Q: What does r2SCAN give for monoclinic La4RhIr2 intermetallic (No. 12)?
A: The ΔHf is -0.75 eV atom⁻¹.

Q: What does r2SCAN+rVV10 give for monoclinic La3CSe2 (No. 15)?
A: The ΔHf is -1.59 eV atom⁻¹.

Q: What does r2SCAN give for Sc2IrGa5 (I4/mmm)?
A: The ΔHf is -0.57 eV atom⁻¹.

Task: estimate the r2SCAN result for BaIrIn3 (I4mm).
Answer: ΔHf -0.44 eV atom⁻¹

Task: estimate the r2SCAN+rVV10 result for hexagonal RuSn6Bi2 intermetallic (No. 189).
Answer: ΔHf 0.04 eV atom⁻¹

Q: What does r2SCAN give for monoclinic K2PuZrS4 (potassium plutonium zirconium sulfide) (No. 10)?
A: The ΔHf is -1.85 eV atom⁻¹.

Task: estimate the r2SCAN+U result for BaYCuCoO5 (P4mm).
Answer: ΔHf -2.33 eV atom⁻¹

Q: What does r2SCAN+U give for Be3Mn4Si3O12S (P-43n)?
A: The ΔHf is -2.69 eV atom⁻¹.

Task: estimate the r2SCAN+rVV10 result for tetragonal WOBr4 (No. 79).
Answer: ΔHf -1.00 eV atom⁻¹
As measured, it has a formation enthalpy of -0.947 eV/atom (tetragonal).

Q: What does r2SCAN give for tetragonal SrPb3F8 (strontium lead fluoride) (No. 139)?
A: The ΔHf is -2.98 eV atom⁻¹.

Task: estimate the r2SCAN+rVV10 result for Sc6BiSb2Te3 (C2/m).
Answer: ΔHf -1.20 eV atom⁻¹

Task: estimate the r2SCAN result for orthorhombic PdPtCuAl intermetallic (No. 47).
Answer: ΔHf -0.69 eV atom⁻¹